r2SCAN gives the P6₃mc phase of GaN with 2.08% of its gallium atoms replaced by cadmium (9.2×10²⁰ cm⁻³) (periodic dopants in charge state q = 0, undoped lattice parameters from r2SCAN, w/o SOC) (remark: not checked against measurements) a share of the conduction band edge on Cd of 1.1 % and a spin splitting of the conduction band edge (minority minus majority) of 0.009 eV.